DFT results

## zirconium diboride (space group P6/mmm), Sn substituting for B, element-rich limits at μ_i = μ_i(pure element) or where a vacancy formation energy reaches zero, other compounds neglected
RPBE on r2SCAN geometries results
remark: not checked against measurements; may not be converged with the cell's size
solution energy (Zr-rich, Sn from bulk Sn): 5.39 eV
solution energy (B-rich, Sn from bulk Sn): 6.89 eV

## extra Sn atom in organosilicate low-k glass (SiCOH) with one methyl group bonded to each Si, q = +2 e, Fermi level in mid-gap, arithmetic mean over the global-minimum sites of the cells
r2SCAN+rVV10 on r2SCAN geometries results
remark: not checked against measurements; the glass is a bond-switching model
solution energy (against bulk Sn): 3.97 eV
solution energy (against a free Sn atom): 0.58 eV

## single interstitial Co atom in a-AlN, q = +2 e, Fermi level in mid-gap, arithmetic mean over the global-minimum sites of the cells
PBEsol on r2SCAN geometries results
remark: not checked against measurements; a learned potential made the glass
solution energy (against bulk Co): 2.47 eV
solution energy (against a free Co atom): -3.35 eV

## copper dialuminide (space group I4/mcm), Os substituting for Al
r2SCAN meta-GGA results
remark: not checked against measurements
solution energy (against bulk Os and bulk Al): 0.55 eV